Within DFT-PBEsol, trigonal InGa5NAs5 (space group P3m1) is found to have a formation energy of -0.13 eV per atom.
Ga5InP4As2 (space group Cm) was studied in PET-OMat-S (machine-learned potential), where its formation energy equals -0.34 eV per atom.
Within revTPSS, trigonal PbSi3C4 (space group P3m1) is found to have a formation energy of 0.29 eV per atom.
tetragonal IrCoAl2 (space group P4/mmm) was studied in DFT-PBEsol, where its formation energy equals -0.78 eV per atom.